We ran PBE0-D3(BJ)//ωB97X-D3(BJ) on the gas-phase dissociation CoOI → CoI + O (remark: not checked against measurements) and found that its bond strength (BDE, 0 K) is 4.05 eV. When amorphous Al2O3 with 5.4 HCl nm⁻² adsorbed on the clean surface (1.11 nm² cell) is calculated with r2SCAN+rVV10 (remark: a rebuilt layer, which a real surface needn't reach; from a provisional projection; one patch of a glass that a learned potential made), the initial-state average ICOHP of the back bonds to Al left unbroken, for surface O that gains 1 added H neighbours is -7.21 eV and the final-state average ICOHP of the unbroken back bonds to Al of surface O atoms having 1 added H neighbours is -5.14 eV. We ran r2SCAN+rVV10//rev-vdW-DF2 on the reaction Mo(CH2CHCH2)Cp(CO)2* → Mo(CH2CHCH2)Cp(CO)* + CO* on Mo(110) precovered with 1.1 (Cp) per nm² (1.75 nm² cell) (remark: the same calculation in rev-vdW-DF2 missed its lab check on clean surfaces' barriers; it may split as it lands) and found that its forward activation barrier from the adsorbed reactant is 0.26 eV. We ran ωB97X-D3(BJ) on the product complex of the gas-phase protolysis RuCp2 + HCl → RuCpCl + CpH (singlet) and found that its r(H–C) for the bond made in the reaction is 1.09 Å and its Mayer bond order (MBO) of the H–C bond created during the reaction is 0.94.